DFT results

SrPb2SnO in P4/mmm; HSE06; minimum optical phonon frequency ω_min at the Γ point (imaginary modes negative): -126.6 cm⁻¹
Ca₄Pt in No. 221, on the lattice of Ca4Ni; SCAN+rVV10; density of states within about 0.2 eV of the Fermi energy: 0.618 states/eV per atom
CsAuCdSe₂ in No. 67, -1.5% biaxial strain in the (001) plane; PBEsol; minimum optical phonon frequency ω_min at the Γ point (imaginary modes negative): 34.06 cm⁻¹; relative permittivity εr (electronic contribution, averaged over directions): 6.136; polarization-averaged long-wavelength refractive index: 2.477
Cu₂InAlOSe₃ in No. 1; r2SCAN; minimum optical phonon frequency ω_min at the Γ point (imaginary modes negative): 47.41 cm⁻¹